Simulation summary

O-vacancy defect near the interface of an amorphous La₂O₃ film on amorphous SiO₂, 4.1 Å into the amorphous La2O3 from interface 1, at a site bonded to 4 La by TASK (remark: one site in one model; a nearby site is lower; a lower state of another sort isn't counted; a lower structure may be missing; the same calculation in HSE06 missed its lab check) => Fermi level above the amorphous La₂O₃ VBM at which charge states +2 and +1 have equal formation energy 2.79 eV